Computed values

[optPBE-vdW] Au2Cu3In (P-62m): average DOS within approximately ±0.2 eV of the Fermi level = 0.347 states/eV per atom
[PBEsol] IrPt, (001) film, about 8 Å thick: average DOS within approximately ±0.2 eV of the Fermi level = 1.260 states/eV per atom
[HISS] RuNiCuAl2 (I4mm), (110) surface, 6.3 Å film: average DOS within approximately ±0.2 eV of the Fermi level = 0.310 states/eV per atom
[HISS] niobium boride (Nb3B2) (P4/mbm): average DOS within approximately ±0.2 eV of the Fermi level = 0.211 states/eV per atom